Computed values

(tert-butyl)(dimethylamino)dimethylsilane adsorbed on amorphous HfO2 surface with an OH density of 6.7 nm⁻² (surface cell area 1.19 nm², p = 10 Pa) was studied in transition-state theory on ωB97M-V//r²SCAN+rVV10 (remark: not checked against measurements; one patch of a glass that a learned potential made), where its base-10 logarithm of the equilibrium fractional coverage of the intact adsorbate at 250 °C, without reactions equals -4.3. Within transition-state theory on r²SCAN+rVV10, acetylacetone (enol) adsorbed on clean (110) facet of W (surface cell area 1.13 nm², p = 10 Pa) is found to have a base-10 logarithm of the equilibrium fractional coverage of the intact adsorbate at 250 °C, without reactions of 0.0.